Crystal  Symmetry  Case  Functional  Remark  Result
orthorhombic TiSi2  #70  La solute, element-rich limits at μ_i = μ_i(pure element) or where a vacancy formation energy reaches zero, other compounds neglected  PBEsol on r²SCAN geometries  the same calculation in r2SCAN missed its lab check; may not be converged with the cell's size; this route is in doubt  equilibrium activation energy for diffusion by the Si vacancy mechanism, relative to its most stable site (Ti-rich limit) 2.16 eV; activation energy for Si-vacancy-mediated diffusion at equilibrium under Si-rich conditions, referenced to the most stable site 3.82 eV
hexagonal TaSi2  #180  Zn solute, element-rich limits at μ_i = μ_i(pure element) or where a vacancy formation energy reaches zero, other compounds neglected  optB86b-vdW on r²SCAN geometries  the same calculation in r2SCAN missed its lab check  equilibrium activation energy for diffusion by the Si vacancy mechanism, relative to its most stable site (Ta-rich limit) 2.08 eV; activation energy for Si-vacancy-mediated diffusion at equilibrium under Si-rich conditions, referenced to the most stable site 2.76 eV
CoSi2  Fm-3m  dissolved Mg, rich limits set by the pure elements or spontaneous vacancies, ignoring other compounds  optB86b-vdW on r²SCAN geometries  the same calculation in r2SCAN missed its lab check; this route is in doubt  equilibrium activation energy for diffusion by the Si vacancy mechanism, relative to its most stable site (Co-rich limit) 2.97 eV; activation energy for Si-vacancy-mediated diffusion at equilibrium under Si-rich conditions, referenced to the most stable site 3.64 eV
orthorhombic NiSi  #62  Zn solute, element-rich limits at μ_i = μ_i(pure element) or where a vacancy formation energy reaches zero, other compounds neglected  PBEsol on r²SCAN geometries  the same calculation in r2SCAN missed its lab check  equilibrium activation energy for diffusion by the Si vacancy mechanism, relative to its most stable site (Ni-rich limit) 2.33 eV; activation energy for Si-vacancy-mediated diffusion at equilibrium under Si-rich conditions, referenced to the most stable site 3.51 eV